With PBE, we obtain for monoclinic PtPdSi2 (P21/m) a N(E) within ~0.4 eV of EF of 0.260 states/eV per atom.